Computed values

According to DFT (PBEsol), the band of the skeletal bend at CH bonded to two C and Hf (the lower in wavenumber of 2 such; 4 modes per cell) at the reacting site after the step O-Hf(C5H5)2Cl* + H2O → O-Hf(C5H5)2(OH)* + HCl (earlier: HfCp2Cl2 binds at O-H and loses Cl as HCl) on α-cristobalite SiO2(101) with a single-silanol density of 4.9 nm⁻² (1.6 nm² supercell) (remark: such values missed their lab check in r2SCAN+rVV10; another conformer than in r2SCAN+rVV10; the product may have lower forms) has a harmonic wavenumber (intensity-weighted mean) of 616 cm-1.
At the r2SCAN on r2SCAN+rVV10 geometries level, an In atom (bonded to 3 Cl, and to 2 O of the surface) of intact adsorbed InCl3 on hydroxylated m-HfO2(-111) with terminal and bridging OH coverages of 2.3 and 2.3 nm⁻² (adsorption density 0.76 nm⁻²) shows a Bader charge of In (ground state) of 1.79 e, a Bader charge of In (with the core hole, counting its charge) of 2.18 e and an adsorbate's gain of Bader electrons with the core hole (which overstates the charge transfer) of 0.28.
At the RPBE on r2SCAN geometries level, one impact of a neutral 35 eV Ar atom on pristine Ru(0001) (incidence: normal, aim offset: 0.1 Å from the highest Ru, impact parameters: 0.10 Å (Ru, top) and 1.48 Å (Ru, 2.0 Å below top), slab: 0 K) (remark: not checked against measurements; not converged with the k-mesh; one trajectory, not a mean) shows a lasting energy change (of the relaxed slab and whatever left it, at rest, over the untouched slab and the free projectile) of 2.55 eV.
According to r2SCAN on HSE06 geometries, Rh on Si's site in 3C-SiC [F-43m] (3C polytype, charge 0, spin 1/2, about C3v symmetry, nucleus: Si with 4 C at 1.86 to 1.89 Å, 3.1 Å from the atom with the most spin, mean of 3 alike) has a net spin on the atom (in its Voronoi cell) of 0.009 electrons.
According to HISS, C incorporated on the Si sublattice in beta-trisilicon tetranitride (μ_tot(q = -2) = 0 μB, μ_tot(q = -3) = 1 μB) (remark: one charge is never the lowest (negative U); such values missed their lab check) has a relaxation energy (charge -2, from the geometry of charge -3) of 1.96 eV.
At the PBEsol ΔSCF on r2SCAN+rVV10 geometries level, a surface Al atom (bonded to 3 N, and to C of the adsorbate; level with the adsorbate-free surface's top heavy atom) beside intact adsorbed CF2 on clean AlN(10-10) slab (adsorption density 1.08 nm⁻²) (remark: its lab check passed, but had no case like this; its calibration, in a metal, may not carry over; at best metastable, as a reacted form is lower) shows a core-level Al 2p3/2 binding energy (from the vacuum level of the adsorbate-free surface, calibrated to one measured line) of 77.48 eV.
According to rev-vdW-DF2, the surface reaction HI(ads) → H(ads) + I(ads) on tetragonal WSi2(112) (Si-terminated, Cl precoverage 4.8 nm⁻²) (1.24 nm² surface supercell) (remark: this method missed its lab check on clean surfaces' barriers) has an activation barrier from the adsorbed reactant of 0.34 eV and an energy of the transition state less that on the clean surface, both relative to the gas of 0.50 eV.
According to optB86b-vdW on r2SCAN geometries, Ni solute in hafnium metal [P6_3/mmc] (remark: the same calculation in r2SCAN missed its lab check on differences between solutes) has an equilibrium activation energy of diffusion by vacancies, from its most stable site of 2.90 eV.
According to PBEsol on rescaled r2SCAN geometries, a free-standing 2.98 nm thick (001) film of TiSi2 [Fddd] (with a the shortest axis and c the longest, 14 atomic layers, with 5.1 F atoms/nm² adsorbed in an ordered layer on the top face) (remark: not checked against measurements) has an adsorption energy per F atom (against ½ F2, negative if bound, without zero-point energy) of -4.42 eV.
According to B3LYP-D4/C-PCM with 12 explicit outer waters, [Ga(C6H12NO4)(H2O)2]²⁺(aq) (octahedral, singlet, ligand bound by 2 alcohol OH, 1 amine N and 1 carboxyl O, protonated at coordinated alcohol O ×2; ligand, in any protonation state: bicinate) has a mean bond length from Ga to the ligand's carboxyl O of 1.966 Å, a mean bond length from Ga to the ligand's alcohol OH of 2.027 Å, a mean bond length from Ga to the ligand's amine N of 2.115 Å, a mean bond length from Ga to water of 1.961 Å, a number of hydrogen bonds donated to the outer waters of 6 and a number of hydrogen bonds accepted from the outer waters of 2.
At the hybrid DFT (HSE06) level, a Bi-vacancy complex in diamond cubic elemental silicon [Fd-3m] (lowest-energy structure taken separately for each charge) (remark: the spin is unsure) shows a transition level above the valence band top at a hydrostatic volume change of -1.5% (0/-1) of 0.717 eV, a transition level above the valence band top at a hydrostatic volume change of +1.5% (0/-1) of 0.787 eV, a transition level above the valence band top at +2% biaxial strain in the (001) plane in the most favourable orientation (0/-1) of 0.659 eV, a transition level above the valence band top at -1% strain under uniaxial stress along [110] in the most favourable orientation (0/-1) of 0.668 eV and a transition level above the valence band top at +1% strain under uniaxial stress along [110] in the most favourable orientation (0/-1) of 0.743 eV.
According to hybrid DFT (HSE06), Zn incorporated on the Hf sublattice in ordered Hf0.5Zr0.5O2 [Pc] (μ_tot(q = 0) = 0 μB, μ_tot(q = -1) = 1 μB) (remark: one charge is never the lowest (negative U); one vibration describes it poorly; the host also self-traps holes; such barriers missed their lab check, and real ones can be far lower) has a classical capture barrier from the configuration-coordinate curves (hole capture at charge -1) of 0.44 eV.
At the B2GP-PLYP-D3(BJ)//ωB97X-D3(BJ) level, the gas-phase dissociative ionization e⁻ + Mg(OH)(acac) → Mg(acac)⁺ + OH + 2 e⁻ (acac: acetylacetonato) (remark: not checked against measurements) shows a thermochemical threshold energy at 0 K of 10.84 eV.
According to RPBE on r2SCAN geometries, Si at an Ni site in a-Ni50Zr50 (unweighted average over sites) (remark: the same calculation in r2SCAN missed its lab check; a learned potential made the glass; only 2 sites gave a value; sites were chosen for an easy hop of the host's atom) has an activation energy of the vacancy hop relative to Ni's own (barrier difference less binding) of 0.25 eV.
At the LAK on r2SCAN geometries level, an In atom (neighbours O at 2.12, 2.14, 2.18, 2.21 and 2.25 Å; nearest metal In at 3.27 Å; 4.9 Å from the defect) at an O vacancy (charge +1; the missing O was bonded to 2 In, 1 Ga and 1 Zn; nearest metals Zn at 1.9 Å, Ga at 2.0 Å, In at 2.5 Å, In at 2.7 Å and Ga at 3.2 Å) in amorphous mixed oxide of indium, gallium and zinc in the atomic proportions 4:1:1 (remark: not checked against measurements; a learned potential made the glass; the structure isn't a minimum in HSE06; the isotropic part lacks core polarization; this form is never the stable one in HSE06) shows an isotropic ¹¹⁵In hyperfine coupling of 33.8 MHz, a principal ¹¹⁵In hyperfine value (smallest in size) of 31.5 MHz, a principal ¹¹⁵In hyperfine value (middle in size) of 31.7 MHz and a principal ¹¹⁵In hyperfine value (largest in size) of 38.1 MHz.
According to DFT (r2SCAN), the (10-11) surface plane of lithium metatantalate [R3c] (LiNbO3-type structure, 16.9 Å slab relaxed in a 1×1 surface cell, corrugated cut interlocking by 0.60 Å, O-terminated on both faces, on one face, Li atom 0.24 Å below the outermost atom) (remark: may depend on the slab's thickness; the slab may have begun to change phase, so it may depend on the thickness) has an outward displacement from the bulk site of 2.06 Å, a lateral displacement from the bulk site of 2.70 Å, a Bader charge of 0.92 e and a shortest Li-O distance of 1.877 Å.
At the ωB97X-D3(BJ) level, the gas-phase reaction WCl6 + HBr → WBrCl5 + HCl shows an activation entropy at 298 K and 1 bar (from separated reactants, singlet path) of -128.4 J/(mol K) and a zero-point contribution to the activation enthalpy (from separated reactants, singlet path) of -0.3 kJ/mol.
According to rev-vdW-DF2, Zn(C2H5)2 on Mo(110) with 5.3 preadsorbed I atoms per nm² (1.12 nm² surface supercell) (remark: this method missed its lab check on clean surfaces) has an adsorption energy (negative if bound) of -0.89 eV.
At the PBEsol + harmonic transition-state theory on rescaled r2SCAN geometries and vibrations level, interstitial P (P_i) diffusion in Ru2Al3 [I4/mmm] (direction of maximum diffusivity, which lies in the (001) plane) (remark: not checked against measurements; most of the impurity would be trapped at vacancies, so a measured diffusivity would be lower) shows a log10 of the diffusivity in m²/s (100 °C) of -23.2, a log10 of the diffusivity in m²/s (400 °C) of -15.7, a log10 of the diffusivity in m²/s (800 °C) of -12.2, an activation energy of diffusion (Arrhenius slope at 400 °C) of 1.25 eV and a log10 of the diffusion prefactor D0 in m²/s (400 °C) of -6.3.
At the CCSD(T)//ωB97X-D3(BJ) level, the gas-phase dissociative electron attachment e⁻ + SeMe(NEt2) → SeMe + NEt2⁻ (remark: not checked against measurements) shows a thermochemical threshold energy at 0 K of 1.33 eV.
According to RPBE//rev-vdW-DF2, Co(CO)4* → Co(CO)3* + CO* on Cl-precovered, Si-terminated CoSi2(111) (8.1 Cl/nm²) (1.12 nm² surface supercell) (remark: the surface itself rearranges; the reactant is unbound in this method, so this means little) has an activation barrier from the adsorbed reactant of 1.39 eV.
According to r2SCAN with half a core hole, an O atom (neighbours In at 2.05 Å (which has 5 O), In at 2.11 Å (6 O), In at 2.12 Å (6 O)) in In-Zn-O in the amorphous phase (In:Zn at. ratio 5:1) (defect-free, melt-quenched sample 1, broadened by 1 eV, energy scale aligned to the experimental peak of ZnO) (remark: not checked against measurements; a learned potential made the glass) has a peak cross-section of the O K-edge absorption (1st of 2 peaks) of 0.88 Mb and a peak cross-section of the O K-edge absorption (2nd of 2 peaks) of 1.04 Mb.
At the hybrid DFT (HSE06) level, a vacancy of In beside an adatom of H in free-standing monolayer InSe (remark: such sites, shapes and spins missed their lab check) shows a net spin moment (charge +2) of 0.0 μB, a distance from the H atom to its nearest neighbour, Se (charge +2) of 1.47 Å, a height of the H atom above the sheet's outer atomic plane (charge +2) of 1.18 Å, a Bader charge of the H atom (charge +2) of -0.04 e, a net spin moment (charge +1) of 1 μB and a distance from the H atom to its nearest neighbour, Se (charge +1) of 1.47 Å.
At the r2SCAN+rVV10 level, the removal of one surface atom as GeH3(g) on monolayer H-terminated Ge(111) (one H per top Ge atom) after uptake of a further 9.6 H atoms per nm² (surface unit cell of 1.25 nm²) (remark: not checked against measurements; a rebuilt layer, which a real surface needn't reach; an upper bound) shows a removal energy (at the easiest site found, with any ligands taken from the surface) of 3.13 eV.